gaseous CHCl, name: chloromethylene
functional: G0W0@ωB97X-D3(BJ)//ωB97X-D3(BJ)
remark: not checked against measurements; a ground state's spin is unsure
E_B of occupied level 5 (numbered from the HOMO, degenerate levels grouped): 21.0 eV
E_B of occupied level 6 (numbered from the HOMO, degenerate levels grouped): 27.8 eV

(111) face of bare palladium, ordered monolayer of the carboxylic acid C9H18O2 (R-COOH → RCOO* + ½ H2, R = octyl), 5.09 molecules per square nanometre, with 1 in the computational cell
functional: rev-vdW-DF2
remark: r2SCAN+rVV10's magnetism here may be an artefact
number of gauche dihedrals in the tail chains: 0 per cell
avg. no. of bonds to substrate: 2 per molecule
bond length ⟨r(O_mol–Pd_surf)⟩: 2.10 Å

Aurivillius-phase SrBi2Ta2O9 (Cmc21), Hf on Sr's site, in the growth that favours it most, with chemical potentials relative to the elements of -6.91 eV for Hf and -5.01 eV for Sr
functional: r2SCAN with HSE06 band edges
remark: not checked against measurements
ΔE_f(q = +2) with the Fermi energy at the VBM: -3.59 eV
defect formation energy E^f for a mid-gap Fermi level: 0.18 eV

α-quartz SiO2 (P3221), Te on O's site, charge +1, spin 1/2, about C1 symmetry, nucleus: O with 2 Si at 1.59 to 1.63 Å, 3.19 Å from the atom with the most spin
functional: r2SCAN on HSE06 geometries
remark: in a test radical the isotropic part was over 25% off the all-electron value
isotropic hyperfine interaction with the oxygen-17 nucleus: -1.66 MHz
anisotropic part b of the ¹⁷O hyperfine interaction (A∥ = a_iso + 2b): -3.07 MHz

the third transition state in the aqueous cleavage of the Si-Si bond of Si(OH)2-Si on an edge of a ten-atom cage cut from silicon and capped with H, as on a (100) face (a cluster model of silicon) by water (helped by NH3), 3 further explicit waters, etchant at 1 mol/L, associative path; at this point: H transfer
functional: ωB97M-V/SMD//B3LYP-D4
q_IAO(central Si): 1.55 e
IAO-derived partial atomic charge on the Si being displaced: -0.19 e

(111) face of bare iridium, ordered monolayer of the phosphonic acid C8H19O3P (R-PO(OH)2 → RPO3* + H2, R = octyl), 4.49 molecules per square nanometre, with 2 in the computational cell
functional: optB88-vdW on rev-vdW-DF2 geometries
remark: this kind of calculation missed its lab check; such changes were mostly too negative; noisy by about 0.05 eV
work function shift ΔΦ on coating: -1.77 eV

tetragonal SrTiO3 (I4/mcm), Tc on Ti's site, charge +3
functional: DFT (r2SCAN)
remark: such values missed their lab check
initial-state O 1s core-level binding energy shift relative to the pristine crystal, averaged over 3 atoms at 1.9 Å from the defect center (lower value of 2 inequivalent site types at that distance): 1.16 eV
initial-state O 1s core-level binding energy shift relative to the pristine crystal, averaged over 3 atoms at 1.9 Å from the defect center (higher value of 2 inequivalent site types at that distance): 1.21 eV
ΔE_B(O 1s) relative to the perfect crystal (initial state, mean of 2 atoms 4.3 Å from the defect centre): 0.13 eV

Al(CH3CH(CH2)CH3)Cl adsorbed on Al/Ru-terminated RuAl(110)
functional: RPBE//rev-vdW-DF2
remark: the same calculation in rev-vdW-DF2 missed its lab check
formation energy (reference phases: Al(s), CH4(g), HCl(g), H2(g)): 1.17 eV

ZrSiO4 (I41/amd), N on O's site next to a vacancy of O, charge 0, spin 1/2, about Cs symmetry, nucleus: Si with 2 O at 1.63 Å and 1 N at 1.64 Å, with the most spin
functional: r2SCAN on HSE06 geometries
remark: this charge is never the stable one; the isotropic part lacks core polarization
A_iso(²⁹Si): -294 MHz
²⁹Si anisotropic HFCC A_aniso (A∥ = A_iso + 2A_aniso): -35.4 MHz

hydroxylated m-HfO2(-111) surface (OH coverage: 2.3 nm⁻² terminal, 2.3 nm⁻² bridging), band of the bend of OH bonded to two Hf (the 3rd highest in wavenumber of 3 such; one mode per cell) at the reacting site before the step O-H* + O-HfCl3* → (O)2HfCl2* + HCl (earlier: HfCl4 binds at O-H and loses Cl as HCl), computational cell 1.3 nm² in area
functional: r2SCAN+rVV10
remark: such values missed their lab check in r2SCAN+rVV10
harmonic frequency ω: 780 1/cm

HCOOH* → COOH* + H* on Ru(0001) with 1.3 nm⁻² of preadsorbed 1,3-cyclohexadiene, 1.59 nm² cell, chd: 1,3-cyclohexadiene
functional: rev-vdW-DF2
remark: this method missed its lab check on clean surfaces' barriers; the search may have missed a lower arrangement of the layer
activation barrier relative to the adsorbed reactant: 0.16 eV
reverse barrier referenced to the products adsorbed separately: 0.98 eV

non-crystalline Ga-Zn oxide of metal composition Ga:Zn = 2:1, Ga atom (bonded to 4 O; 3.74 Å from the defect) at an O vacancy with one H 3.0 Å away (charge -1; as H on metal; the missing O was bonded to 2 Ga and 2 Zn; the metals nearest to the vacant site are Ga at 1.1 Å, Ga at 1.7 Å, Zn at 2.5 Å, Ga at 3.2 Å and Zn at 3.4 Å)
functional: DFT (r2SCAN)
remark: not checked against measurements; a learned potential made the glass; metals trap two of the electrons; includes a lasting rearrangement of the glass; without the cell's charged background, about 0.2 eV higher per unit of positive charge; with the core hole its sign may differ
initial-state chemical shift of the Ga 1s binding energy from its mean in the defect-free film: -0.16 eV
initial-state Ga 1s core-level binding energy shift relative to the same atom in the defect-free structure: -0.20 eV

BN (F-43m), interstitial H next to interstitial H, charge +1, spin 1/2, about C3v symmetry, nucleus: B with 4 N at 1.51 to 1.61 Å and 1 H at 1.57 Å, 1.57 Å from the atom with the most spin, mean of 3 alike
functional: DD-PBE0 on HSE06 geometries
remark: this charge is never the stable one
¹¹B Fermi contact term A_iso: 29.4 MHz
b(¹¹B) (A∥ = a + 2b): 1.29 MHz
e²qQ/h for ¹¹B: -0.71 MHz
local spin population from Voronoi analysis: 0.007 electrons

V_O in amorphous In-Ga-Zn-O (In:Ga:Zn = 2:1:2 at. ratio), Δμ = 0 relative to ½O2, E_F = CBM, sample 1 with 161 atoms
functional: HISS
remark: a learned potential made the glass; not checked against measurements
formation energy at the most stable site in charge state +2: 2.16 eV

otherwise bare AlN(10-10), reaction H* + H* → H2(g) (recombinative desorption) at two top atoms that face each other across a trough (Al-H and N-H), slab model with a 1.23 nm² lateral cell
functional: rev-vdW-DF2//r2SCAN+rVV10
remark: r2SCAN+rVV10 missed its lab check on barriers
activation energy E_a: 1.07 eV
reverse reaction barrier relative to the adsorbed product state: 0.02 eV
overall activation energy, largest rise from any state to a later one, with desorption included: 1.26 eV

a free-standing (100) film of 6 cation layers cut from antipolar orthorhombic (Pbca) Hf0.5Zr0.5O2, indexed on a 10.0 × 5.2 × 5.1 Å cell, Hf and Zr in alternate planes, bare
functional: r2SCAN+rVV10
remark: not checked against measurements; it may have no barrier to the lower form; only metastable
surface energy (mean of both faces): 2.23 J/m^2
relative energy with the bulk monoclinic (P21/c) phase set to zero: 638.0 meV per cation
E_rel with respect to the lowest minimum located for this film: 89 meV per cation
absolute vacuum-level difference between the two surfaces: 0.00 eV

amorphous InGaZnO4, H atom (neighbours Zn at 1.78 Å (which has 3 O), In at 1.92 Å (5 O); nearest O at 2.59 and 2.71 Å) at an O vacancy holding one H (charge 0; as H on metal; the missing O was bonded to 1 In, 1 Ga and 2 Zn; nearest metals Ga at 2.0 Å, Zn at 2.2 Å, In at 2.3 Å, Zn at 2.4 Å and In at 3.5 Å)
functional: LAK on r2SCAN geometries
remark: a learned potential made the glass; it may ionize in a larger cell; this form is never the stable one in HSE06
integrated s spin density within the atom's PAW sphere: 0.017 electrons

θ-Al2O3, Va_{Al}–H_{i} complex, charge state -1, Cs symmetry
functional: HSE06 at r2SCAN's lattice
hydrogen–oxygen bond distance in the defect center: 0.967 Å
H···O distance from the defect H atom to the nearest acceptor it points toward: 2.131 Å

monoclinic ZrO2 (P21/c), Ti on Zr's site, charge -1, spin 1/2, about C1 symmetry, nucleus: Ti with 7 O at 2.03 to 2.34 Å, part of the defect and with the most spin
functional: PBEsol on HSE06 geometries
local spin population from Voronoi analysis: 0.788 electrons

Ge on Al sites at the (211) twin boundary in θ-CuAl2, Al-site substitution at the loosest site, GB area per solute 0.74 nm²
functional: DFT (r2SCAN)
remark: not checked against measurements
solute binding energy relative to a substitutional site in bulk CuAl2, negative if bound: 0.03 eV

non-crystalline Ga-Zn oxide of metal composition Ga:Zn = 1:2, O atom (bonded to 3 Zn; 2.06 Å from the defect) at interstitial H (charge -1; as a hydroxyl; nearest metals Zn at 2.4 Å, Zn at 2.4 Å, Zn at 2.7 Å, Zn at 2.9 Å and Ga at 3.3 Å)
functional: DFT (r2SCAN)
remark: not checked against measurements; a learned potential made the glass; metals trap two of the electrons, and in HSE06 such forms are almost never as stable as charge +1; includes a lasting rearrangement of the glass; without the cell's charged background, about 0.2 eV higher per unit of positive charge; with the core hole its sign may differ
initial-state chemical shift of the O 1s binding energy from its mean in the defect-free film: -0.60 eV
initial-state O 1s core-level binding energy shift relative to the same atom in the defect-free structure: 0.28 eV

Cl adatom on Rh(110)
functional: r2SCAN+rVV10
remark: not checked against measurements; the slab's magnetism may be an artefact
energy of adsorption from the free atom (negative for stable adsorption): -3.789 eV

(0001)-oriented β-Si3N4 with 6.0 NH2 and 6.0 NH surface species per nm², band of the bend of CH bonded to two C and Hf (mixed with the C-C stretch of CH bonded to two C and Hf; the 2nd highest in wavenumber of 5 such; 3 modes per cell) at the reacting site after the step N-H* + Hf(MeCp)2Me(OMe) → N-Hf(MeCp)2(OMe)* + CH4, computational cell 1.5 nm² in area
functional: DFT-PBEsol
remark: such values missed their lab check in r2SCAN+rVV10; the product may have lower forms
intensity-weighted mean harmonic frequency: 1217 1/cm

polar orthorhombic (Pca21) HfO2 with Mg on 6.25% of the cation sites and Mo on 6.25% of the cation sites, stress-free, Hf28Mg2Mo2O64 SQS supercell, one configuration
functional: r2SCAN+rVV10
average Bader charge of Mg: 1.77 e
average Bader charge of Hf: 2.73 e
average Bader charge of Mo: 2.85 e
average Bader charge of O: -1.34 e

single Bi adatom at an A step (with a square microfacet) of Ti(0001)
functional: transition-state theory on r2SCAN+rVV10 with PBEsol's prefactor
remark: this method missed its lab check on barriers
downhill hop rate across the step edge, per path, 25 °C: 2.1e-05 s⁻¹
downhill hop rate across the step edge, per path, 100 °C: 0.053 s⁻¹
downhill hop rate across the step edge, per path, 250 °C: 390 s⁻¹
downhill hop rate across the step edge, per path, 400 °C: 55000 s⁻¹

Mo(CH2CHCH2)4(ads) → Mo(CH2CHCH2)3(CH2CHCH)(ads) + H(ads) on Mo(110) at a H precoverage of 11.4 nm⁻², slab area 1.75 × 10⁻¹⁴ cm² per cell
functional: r2SCAN+rVV10//rev-vdW-DF2
remark: the same calculation in rev-vdW-DF2 missed its lab check on clean surfaces' barriers
activation barrier relative to the adsorbed reactant: 0.38 eV

Sn (I4_1/amd), β-tin-type (A5) structure, tensile loading along [001] with all remaining stresses relaxed to zero
functional: DFT (r2SCAN)
deformation energy ΔE at 1% strain in tension: 0.6 meV/atom
deformation energy ΔE at 2.5% strain in tension: 3.6 meV/atom

bare Al(111), band of the skeletal bend at C bonded to O and Ru (mixed with the skeletal bend at Ru bonded to three Al and six C; symmetric Ru-C stretch of C bonded to O and Ru; the 2nd highest in wavenumber of 3 such; 2 modes per cell) at the reacting site after the step Ru(dmbd)(CO)3 → Ru(dmbd)(CO)2* + CO* (dmbd = 2,3-dimethylbutadiene), 1.1 nm² cell
functional: r2SCAN+rVV10
remark: not checked against measurements; the product may have lower forms
integrated IR absorption intensity per cell, polarised along the surface normal: 14 km/mol

gaseous PtCpMe3⁺, doublet, cation of: (cyclopentadienyl)trimethylplatinum
functional: ωB97X-D3(BJ)
lowest Hirshfeld spin population among the CH3 ligands: 0.05
highest Hirshfeld spin population on one methyl ligand: 0.07

bare Cu(100), C atom (bonded to H and 2 C, and to Cu of the surface; one of 3 alike) of intact adsorbed Ru(EtCp)2, coverage 0.99 per nm²
functional: r2SCAN ΔSCF on r2SCAN+rVV10 geometries
remark: not checked against measurements; partly dissociated, with a bond stretched by over 18%
core-level C 1s binding-energy shift (relative to C bonded to H, 2 C and Ru in gaseous Ru(EtCp)2, a mean over 3 such atoms, after adding the adsorbate-free surface's work function): -0.93 eV
initial-state part of the C 1s shift (relative to C bonded to H, 2 C and Ru in gaseous Ru(EtCp)2, a mean over 3 such atoms, after adding the adsorbate-free surface's work function): 1.31 eV
final-state (screening) part of the C 1s shift (relative to C bonded to H, 2 C and Ru in gaseous Ru(EtCp)2, a mean over 3 such atoms, after adding the adsorbate-free surface's work function): -2.24 eV

dissociation of adsorbed SiH3CH3 into adsorbed CH3 and SiH3 on the Si-terminated (112) surface of tetragonal MoSi2 carrying 16.9 Si adatoms per nm², slab area 1.24 × 10⁻¹⁴ cm² per cell
functional: r2SCAN+rVV10//rev-vdW-DF2
remark: the same calculation in rev-vdW-DF2 missed its lab check on clean surfaces' barriers; the surface itself rearranges; the layer rearranges into a lower form than its reference; the layer has a lower arrangement that the search missed; counts from the reactant's rearranged layer; the top may be too high, as its layer is in a higher form than the reactant's
activation barrier relative to the adsorbed reactant: 1.46 eV

fragmentation of adsorbed Al(C2H5)Cl into AlCl and C2H5 adspecies on Al-terminated Ni2Al3(10-11)
functional: rev-vdW-DF2
remark: this method puts whole depositions too far uphill
reaction energy relative to isolated adsorbed species, without coadsorbate interactions: -0.42 eV